## Ag1 Cu1 Pd1 Pt1 (R3m, No. 160)
r2SCAN meta-GGA results
principal component of the electric field gradient at the palladium site: -0.33 ×10²¹ V/m²
magnitude of the Pd quadrupole coupling constant: 5.30 MHz
highest NQR transition frequency for Pd: 1.59 MHz
principal component of the electric field gradient at the platinum site: 0.32 ×10²¹ V/m²
EFG asymmetry parameter η at the Pt site: 0.00